Computed values

Calculations on BeScAlSe4 [I-4] with BEEF-vdW yield a calculated smallest direct gap of 2.156 eV.
Calculations on tetragonal magnesium cadmium selenide MgCdSe2 [P-4m2] with r²SCAN yield an energy of formation of -1.11 eV/atom.
Calculations on rhombohedral Mg1 S8 Si2 Zn3 [R-3m] with PET-OMat-S (machine-learned potential) yield a transverse speed of sound in a polycrystal of 3.185 km/s and an elastic Debye temperature of 401.1 K.
Calculations on monoclinic cesium gallium scandium oxide Cs2GaScO4 [P2/m] with DFT-LDA yield a mean electron mass of 0.43 m_e.
With EAM (force field), we obtain for monoclinic intermetallic NiPt3Al [Cm] a highest zone-centre vibration of the computed cell of 295.4 cm⁻¹ and an energy of mixing from Ni4Al and Pt4Al in the I4/m structure of -81.00 meV/atom.
With r²SCAN, we obtain for hexagonal strontium calcium iodide SrCa2I6 [P-6] a volume of 36.1 Å³/atom.
Calculations on tetragonal magnesium tantalum antimonide MgTaSb [P4/nmm] with DFT-LDA yield a volume of 20.4 Å³/atom.
With HSE, we obtain for tetragonal intermetallic FeRuCuAl3 [I4/mmm] a volume of 12.7 Å³/atom.